First-principles data

crystal	system	functional	remark	energy barrier measured from the isolated adsorbed reactants [eV]
Ti(NH₂)Br₃* + H* → Ti(NH₂)Br₂* + HBr* on TiN(100) (N/Ti termination)	-	rev-vdW-DF2	this method missed its lab check; freeing the products takes more than this barrier; only an estimate, as no saddle converged; a reactant or product has no intact minimum	2.09
reaction Rh(Me-amd)(CO)2* + O* → Rh(CO)2* + CH3NC(CH3)(O)NCH3* on Rh(111)	Me-amd: N,N'-dimethylacetamidinate	RPBE//rev-vdW-DF2	only an estimate, as no saddle converged	1.77
elementary step CH₃C(C)CH* + O* → CH₂C(C)CH* + OH* on Ru(101̄5)	-	optB88-vdW//rev-vdW-DF2	the same calculation in rev-vdW-DF2 missed its lab check	1.49
the reaction Rh(CH2CHCH2)(CO)2* + H* → Rh(CO)2* + CH3CHCH2* on Al/Rh-terminated RhAl(110)	-	rev-vdW-DF2	this method missed its lab check; the saddle is only one stage's, and another may be higher; DFT didn't follow the whole path	0.76
surface reaction hfac(ads) + N₂H₄(ads) → Hhfac(ads) + NH₂NH(ads) on Ir(211)	Hhfac: hexafluoroacetylacetone (enol), hfac: hexafluoroacetylacetonate	r2SCAN+rVV10//rev-vdW-DF2	the same calculation in rev-vdW-DF2 missed its lab check	0.60
reaction of adsorbed NH₂ with adsorbed O to form adsorbed NH and adsorbed OH on the Al-terminated (100) facet of RuAl	-	rev-vdW-DF2	this method missed its lab check; a lower minimum lies just before the saddle	0.63
surface reaction Al(CH₃)₂* + TiBr₄* ⟶ Al(CH₃)₂Br* + TiBr₃* on the Al-terminated Al₃Ti(110) slab	-	optB88-vdW//rev-vdW-DF2	the same calculation in rev-vdW-DF2 missed its lab check; the program warned about an electronic state; further bonds break past the saddle	0.32
the reaction cyclo[C(CHCH3)CHCHCHCHCH]* + O* → cyclo[C(CHCH2)CHCHCHCHCH]* + OH* on Mo(111)	-	r2SCAN+rVV10//rev-vdW-DF2	the same calculation in rev-vdW-DF2 missed its lab check	0.81
elementary step CH₃CH₂C(O)CHCHCHCH* + O* → CH₃CHC(O)CHCHCHCH* + OH* on Ni(111)	-	r2SCAN+rVV10//rev-vdW-DF2	the same calculation in rev-vdW-DF2 missed its lab check; the barrier may be too low, as DFT didn't follow the whole path	0.67
reaction of adsorbed MoCl₄ with adsorbed H to form adsorbed MoCl₃ and adsorbed HCl on the Si-terminated (110) facet of Mo₃Si	-	rev-vdW-DF2	this method missed its lab check; the saddle is only one stage's, and another may be higher; DFT didn't follow the whole path	0.93
reaction of adsorbed NH₃ with adsorbed Cl to form adsorbed NH₂ and adsorbed HCl on the Si-terminated (101̄2) facet of NbSi₂	-	r2SCAN+rVV10//rev-vdW-DF2	the same calculation in rev-vdW-DF2 missed its lab check	1.47
the reaction Ni(tmeda)Cl2* + Al(CH3)2Cl* → Ni(tmeda)Cl* + Al(CH3)2Cl2* on Al/Ni-terminated NiAl(110)	tmeda: tetramethylethylenediamine	RPBE//rev-vdW-DF2	the path may rise further; only an estimate, as no saddle converged; further bonds break past the saddle	0.85
formation of SiH₃SiH₂SiH₂* and HCl* from Si₃H₈* and Cl* on the Si-terminated (011) facet of PtSi (unit cell with b < a < c)	-	rev-vdW-DF2	this method missed its lab check	1.31
reaction SiCH3* + H* → CH4* + Si* on Ru/Si-terminated CsCl-type RuSi(110)	-	optB88-vdW//rev-vdW-DF2	the same calculation in rev-vdW-DF2 missed its lab check	2.47
the reaction Si2H6* + Cl* → SiH3SiH2* + HCl* on Si-terminated hexagonal MoSi2(10-11)	-	r2SCAN+rVV10//rev-vdW-DF2	the same calculation in rev-vdW-DF2 missed its lab check	1.81
reaction Ni(EtCp)2* + H* → Ni(EtCp)* + EtCpH* on Ni-terminated δ-Ni2Si(100) (axes b < a < c)	EtCpH: 1-ethylcyclopentadiene	optB88-vdW//rev-vdW-DF2	the same calculation in rev-vdW-DF2 missed its lab check; the path may rise further; only an estimate, as no saddle converged	1.03